Task: estimate the SevenNet-l3i5 (machine-learned potential) result for Sb4Al2P3As3 (P3m1).
Answer: heat of formation -0.07 eV/atom

Q: What does PBE give for In2PAs (Cm)?
A: The heat of formation is -0.23 eV/atom.

Task: estimate the PBE result for inverse Heusler Mn2CoAl (F-43m) (remark: doubtful).
Answer: heat of formation -0.29 eV/atom

Task: estimate the PET-OMat-S (machine-learned potential) result for Li2HgPb (P63/mmc).
Answer: heat of formation -0.18 eV/atom

Q: What does PET-OMat-S (machine-learned potential) give for RuNi3N (C2/m)?
A: The heat of formation is 0.15 eV/atom.

Q: What does vdW-DF-cx give for Co2NiAl6 (P-3m1)?
A: The heat of formation is -0.30 eV/atom.

Q: What does SevenNet-l3i5 (machine-learned potential) give for SrSc2TiO6 (R32)?
A: The heat of formation is -3.08 eV/atom.

Task: estimate the LDA result for Zn3CdO4 (Cmm2) (remark: doubtful: it includes the strain energy of another functional's geometry).
Answer: heat of formation -1.36 eV/atom

Task: estimate the PBEsol result for CoRu3Si8 (Pm-3m).
Answer: heat of formation -0.38 eV/atom

Task: estimate the PBEsol result for PbSiGe2 (P3m1).
Answer: heat of formation 0.25 eV/atom

Task: estimate the PET-OMAD-S (machine-learned potential) result for NbW3 (R-3m).
Answer: heat of formation 0.50 eV/atom

Task: estimate the PBE+U result for Fe2Cr3CoO8 (Cm).
Answer: heat of formation -1.99 eV/atom

Task: estimate the WC result for VPtTe4 (P2/m) (remark: doubtful: it includes the strain energy of another functional's geometry).
Answer: heat of formation -0.24 eV/atom

Q: What does LDA give for Sc4YN5 (R-3m) (remark: doubtful: it includes the strain energy of another functional's geometry)?
A: The heat of formation is -2.24 eV/atom.

Task: estimate the LDA result for GaSbSeTe2 (C2/m).
Answer: heat of formation -0.19 eV/atom

Task: estimate the WC result for In2TaNb3Ge4Sb2 (I4mm).
Answer: heat of formation -0.15 eV/atom